Simulation summary

## tetragonal Ni2LuB2C (I4/mmm)
r2SCAN meta-GGA results
net magnetic moment: 0.0 μB per atom

## monoclinic B4C (Cm)
MS2 results
remark: in the model cell's axes, which needn't be the real crystal's
elastic constant C11: 534 GPa
elastic constant C12: 104 GPa
elastic constant C13: 95.0 GPa
elastic constant C33: 590 GPa
elastic constant C44: 218 GPa
elastic constant C66: 201 GPa